First-principles data

compound	symmetry	functional	remark	theoretical band gap [eV]
FeGe2SeTe2	Immm	TM	not the ground state	0.00